According to r2SCAN, a Ga atom (bonded to 4 O; 2.90 Å from the defect) at interstitial H (charge -1; as H on metal; nearest metals Ga at 1.7 Å, Zn at 1.8 Å, Ga at 2.9 Å, Zn at 2.9 Å and Ga at 3.2 Å) in amorphous InGaZnO₄ (remark: not checked against measurements; a learned potential made the glass; usually not the lowest form at this charge; without the cell's charged background, about 0.2 eV higher per unit of positive charge; with the core hole its sign may differ) has an initial-state Ga 1s core-level shift (CLS) from the mean Ga binding energy in the defect-free film of 0.04 eV and an initial-state gallium 1s core-electron binding energy minus that of the same atom without the defect of -0.02 eV.